Simulation summary

| Compound | Symmetry | Case | Theory | Remark | Result |
|---|---|---|---|---|---|
| LuIn2GaO6 | R3 | - | GGA-PBE | - | mean distance to the nearest neighbour 2.081 Å; lattice constant a 5.471 Å |
| Co3Ni2Si10 | C2/m | - | r2SCAN meta-GGA | - | lattice constant a 12.49 Å; lattice constant b 3.765 Å; lattice constant c 9.229 Å; density 5.052 g/cm³; mean distance to the nearest neighbour 2.288 Å; β of the conventional cell 119.5 ° |
| Ru7Co | Pmmm | - | GGA-PBE | - | energy of formation 0.1 eV per atom |
| hexagonal Mn₅Ga₃ | No. 193 | - | PET-OMat-S (machine-learned potential) | without LO-TO splitting | top optical phonon 316 cm⁻¹ |
| tetragonal NaMo₂O₄ | No. 141 | - | GGA-PBEsol | - | net moment 0.0 μB per atom |
| orthorhombic ordered Ge₀.₁₂₅Si₀.₈₇₅ | No. 38 | biaxially strained by +1% in the (100) plane, cell otherwise fixed | DFT-LDA | - | hole mass (harmonic mean over directions) 0.202 m_e; energy relative to the unstrained cell 2.893 meV/atom; mean in-plane stress, positive in tension 2.276 GPa |
| hexagonal ordered W₀.₅Mo₀.₅S₂ | No. 187 | - | r2SCAN meta-GGA | doubtful: it includes the strain energy of another functional's geometry | energy of formation -0.9 eV per atom |
| MnFe2Ni3 | C2/m | - | PET-OMat-S (machine-learned potential) | - | bulk modulus 123 GPa |
| InGaAl2Sb4 | Pmm2 | - | GGA-PBEsol | - | energy of formation -0.1 eV per atom |
| CdHgS2 | P3m1 | - | PET-OMat-S (machine-learned potential) | - | shear modulus (Hill average) 16.40 GPa; Young's modulus (Hill average) 44.47 GPa; elastic constant C11 74.12 GPa; elastic constant C12 43.40 GPa; elastic constant C13 35.49 GPa; elastic constant C33 85.22 GPa |
| hexagonal YCd₂ | No. 191 | - | GGA-PBE | - | lattice constant a 4.931 Å; lattice constant c 3.499 Å; density 7.072 g/cm³; mean distance to the nearest neighbour 3.012 Å; shortest distance from Y to its first shell of neighbours 3.341 Å; longest distance from Y to its first shell of neighbours 3.499 Å |
| trigonal In₂NP | No. 156 | - | MACE-MPA-0 (machine-learned potential) | without LO-TO splitting | top optical phonon 473 cm⁻¹ |
| tetragonal ordered Ta₀.₅Nb₀.₅Ir | No. 123 | biaxially strained by +1.6% in the (001) plane, cell otherwise fixed | MACE-MPA-0 (machine-learned potential) | without LO-TO splitting | top optical phonon 183 cm⁻¹ |
| trigonal ordered Al₀.₂₅Ga₀.₇₅N | No. 156 | - | PET-OMAD-S (machine-learned potential) | - | lowest optical phonon at the zone centre (negative if imaginary) 102.8 cm⁻¹ |
| cubic In₂S | No. 224 | - | PET-MAD-S 1.6 (machine-learned potential) | without LO-TO splitting | top optical phonon 164 cm⁻¹ |
| rhombohedral ZnSnO₃ | No. 161 | - | GGA-PBE | - | energy of formation -1.5 eV per atom |